{"compound": "Sr2AsI", "space_group": "R-3m", "method": "DFT-r2SCAN", "B0 [GPa]": 29}
{"compound": "HfPd9Ga2", "space_group": "#123", "method": "DFT-r2SCAN", "B0 [GPa]": 179}
{"compound": "SrBa2YTe4", "space_group": "#10", "method": "DFT-PBEsol", "B0 [GPa]": 41}
{"compound": "Ta2TiMo9", "space_group": "Immm", "method": "SevenNet-l3i5 (machine-learned potential)", "B0 [GPa]": 234}